{"compound": "monoclinic CdPbTe2", "space_group": "Cm", "method": "rev-vdW-DF2", "mean Fermi velocity ⟨v_F⟩ [10⁵ m/s]": 3.608}
{"compound": "orthorhombic MgVAs", "space_group": "Fmm2", "method": "PBEsol", "formation energy from the elements [eV per atom]": -0.15}
{"compound": "rhombohedral Al2Zr5C3", "space_group": "R-3m", "method": "optB88-vdW", "average DOS within approximately ±0.2 eV of the Fermi level [states/eV per atom]": 0.301}
{"compound": "cubic PbTiBa2O6", "space_group": "Fm-3m", "method": "PBEsol", "ε(0)": 44.9}
{"compound": "GaIn2N3", "space_group": "P3m1", "system": "on the lattice of GaSc2N3", "method": "PBE", "computed E_gap [eV]": 0.34}
{"compound": "rhombohedral NiGa2O4 (nickel gallium oxide)", "space_group": "R3m", "system": "+0.75% uniaxial strain along [0001]", "method": "PET-OMat-S (machine-learned potential)", "E_strain [meV/atom]": 0.428, "longitudinal stress in uniaxial tension (+) or compression (−) [GPa]": 1.712}
{"compound": "Si4Ge3C", "space_group": "P-43m", "method": "PBEsol", "DOS at the Fermi level [states/eV per atom]": 0.057}
{"compound": "tetragonal Cd4Ag5Mg", "space_group": "P4/mmm", "system": "-1% biaxial strain in the (110) plane", "method": "PBEsol", "atomic volume [Å³ per atom]": 17.8}
{"compound": "cinnabar-type mercury(II) telluride", "method": "r²SCAN", "c-axis length [Å]": 10.39, "ρ_calc [g cm⁻³]": 8.323, "avg. NN distance r_NN [Å]": 2.716, "observed": "HgTe (zincblende, F-43m): density 8.08 g/cm³"}
{"compound": "trigonal Pt2Ru3", "space_group": "P-3m1", "method": "PBE", "formation energy from the elements [eV per atom]": 0.68}
{"compound": "InB3N4", "space_group": "P-43m", "method": "PET-MAD-S 1.6 (machine-learned potential)", "Vickers hardness predicted by an empirical model [GPa]": 19.81, "longitudinal sound velocity v_l (polycrystalline) [km s⁻¹]": 9.397, "speed of sound (shear waves, polycrystal) [km s⁻¹]": 5.002, "Debye temperature from elastic constants [K]": 830.3}
{"compound": "39R-carborundum", "system": "-3% biaxial strain in the (11-20) plane", "method": "SCAN", "computed E_gap [eV]": 1.73, "observed": "unstrained SiC (phase not stated): band gap 2.86 eV (indirect)"}
{"compound": "triclinic WNb2TaO8", "space_group": "P-1", "system": "-1% uniaxial strain along [010]", "method": "r²SCAN", "longest O bond length in the first coordination shell [Å]": 2.102, "average Poisson strain [%]": 0.267}
{"compound": "TiN", "space_group": "P63/mmc", "system": "+2% uniaxial strain along [11-20]", "method": "GFN1-xTB (tight binding)", "E_strain [meV/atom]": 4.168, "longitudinal stress in uniaxial tension (+) or compression (−) [GPa]": 6.443}
{"compound": "CsHgBr3", "space_group": "P63/mmc", "method": "LDA", "remark": "doubtful: it includes the strain energy of another functional's geometry", "energy per atom referenced to the Pm-3m structure [meV/atom]": 2.74}
{"compound": "MoWSe4", "system": "2D sheet", "method": "LDA", "IP [eV]": 5.47}